compound; symmetry; functional; density [g/cm³]; energy above competing phases [meV/atom]; cohesive energy [eV/atom]; states at Fermi level [per eV per atom]
orthorhombic LaNiAu2; Cmcm, No. 63; r²SCAN; 12.46; 45; 4.48; 0.51